DFT results

Within PBEsol, a neutral Ag self-interstitial in AgAu12Zn3 (P4/mmm) (supercell of 32 atoms) is found to have a density of states within about 0.4 eV of the Fermi level of 0.276 states/eV per atom.
Within r2SCAN, a (100)-oriented NbSi2Zr2 surface (P4/mbm) (10.3 Å slab) is found to have a work function of 3.67 eV.
Within r2SCAN, a Sn dopant on an Y site in thortveitite-type YPS (1 out of 6) is found to have a net spin moment of the cell of 1 μB and a largest spin moment on one atom of 0.248 μB.
Within HSE06, a N dopant on a S site (site 2 of 3) in orthorhombic AsCu3S4 (1 out of 16) is found to have a substitution energy of 2.69 eV.
A neutral Pd vacancy in IrMg6Pd2 (P-3m1) (supercell of 36 atoms) was studied in MS0, where its density of states within about 0.4 eV of the Fermi level equals 0.350 states/eV per atom.
A Ga dopant on a Mg site in zinc-blende magnesium telluride (1 out of 16) was studied in SCAN+rVV10, where its net spin moment of the cell equals 1 μB and its largest spin moment on one atom equals 0.266 μB.
Within r2SCAN+rVV10, a neutral Li vacancy (6-fold site) in Li2MnO6Te (C2) (supercell of 30 atoms) is found to have a net spin moment of the cell of 8 μB and a largest spin moment on one atom of 2.552 μB.
The (001) surface of NaRuPb2O6 (P21/c) (8.1 Å film) was studied in PBEsol+DMFT, where its largest lasting moment of a d shell in the paramagnet equals 0.790 μB and its largest instantaneous moment of a d shell equals 1.732 μB.
Within HISS, a nanosheet of Bi2F12Zn (remark: doubtful) is found to have a calculated widest gap near the Fermi level of 5.236 eV.
a (110)-oriented Mn2Ti7 surface (C2/m) (11.5 Å slab) was studied in HSE06, where its calculated band gap equals 0.00 eV.
The (110) surface plane of CaSiN2 (calcium silicon nitride) (I-42d) (5.5 Å slab) was studied in HSE06, where its calculated smallest direct gap equals 3.557 eV. When bulk CaSiN2 (orthorhombic, Pbca) is measured, the optical gap is 4.16 eV (powder, diffuse reflection spectrum).
a (11-20)-oriented CoCu4Ni surface (P3m1) (6.2 Å slab) was studied in PBEsol, where its density of states within about 0.2 eV of the Fermi level equals 0.746 states/eV per atom, its spin polarisation near the Fermi level equals -53.74 % and its largest spin moment on one atom equals 1.877 μB.
TlAgSnFCl5 (Imm2) was studied in r2SCAN0, where its calculated band gap equals 3.97 eV.
Within r2SCAN+D4, a neutral Rb vacancy in GaPRb (C2/m) (36-site supercell, all Δμ = 0 relative to the elemental phases) is found to have a formation energy of 1.09 eV.
An As dopant on a Si site in Mg3Si2 (P4/mbm) (1 out of 16) was studied in PET-MAD-S 1.6 (machine-learned potential), where its substitution energy equals -0.81 eV.
Neutral antisite Ge on the Rh sublattice in BaGe2PdRh (I-4m2) (25-site supercell, all Δμ = 0 relative to the elemental phases) was studied in HSE06 (remark: doubtful: it includes the strain energy of another functional's geometry), where its formation energy equals 1.87 eV.